DFT results

At the HSE06 level, LiVOsSi (space group F-43m, #216) shows a calculated minimum direct energy gap of 1.613 eV.
According to PBEsol, In2Al3As5 (space group Imm2, #44) has a harmonic mean of the directional hole effective masses of 0.151 m0, a shear modulus (VRH average) of 33.87 GPa, a VRH Young's modulus of 86.61 GPa, a ν (Hill average) of 0.279 and a H_V (empirical estimate) of 5.114 GPa.
According to RPA@r2SCAN, MnRhF6 (space group R-3, #148) (remark: not the ground state; doubtful: it includes the strain energy of another functional's geometry) has a formation energy of -2.06 eV atom⁻¹.
At the OFR2 level, CoNiCu4 (space group P2/m, #10) shows a magnetization M of 0.35 μ_B/atom.
At the r2SCAN level, InAl3N3As (space group R3m, #160) (biaxial ε_∥ = +0.75%, (0001) plane) shows an a-axis length of 3.410 Å, a c lattice constant of 34.42 Å, a crystallographic density D_x of 4.495 g/cm^3, a mean nearest-neighbour (NN) spacing of 2.003 Å, a minimum first-shell coordination distance d_min of Al of 1.849 Å and a maximum first-shell bond length around aluminum of 2.038 Å.
According to r2SCAN, Ba2AuO3 (space group Immm, #71) has a crystallographic density D_x of 7.795 g/cm^3, a mean nearest-neighbour (NN) spacing of 2.279 Å, an a-axis length of 3.764 Å, a unit-cell parameter b of 4.444 Å, a c lattice constant of 13.24 Å and an Au-site bond length averaged over the 4 nearest neighbours of 2.149 Å.
At the optB86b-vdW level, Ti3S2Se4 (space group P-3m1, #164) shows a mean density of states in a window of roughly ±0.2 eV centred on E_F of 0.310 states/eV per atom.
At the BLYP level, ZrRu2Zn (space group P4/mmm, #123) shows a minimum optical phonon frequency ω_min at the Γ point (imaginary modes negative) of 73.44 cm-1.
According to r2SCAN, Ti3VW2Rh3Ga3 (space group Imm2, #44) (remark: not the ground state) has an average distance d_avg from W to the 8 nearest atoms of 2.672 Å.
At the HSE06 level, AuLiCuPSe4 (space group I-4, #82) shows a V/N of 22.3 Å³/atom.
According to mBEEF, Ba2OsBiO6 (space group R-3, #148) (remark: not the ground state) has a m_e* of 0.54 m0.
According to PBEsol, Lu2O3 (space group Pnma, #62) has a maximum zone-centre vibrational frequency of the computational cell of 613.9 cm-1.